Computed values

The neutral point defect Ga_Sb in Ga4N2PSb (Pmm2) (32-atom supercell) was studied in PBEsol, where its electronic density of states near the Fermi level (within about 0.4 eV) equals 0.149 states/eV per atom.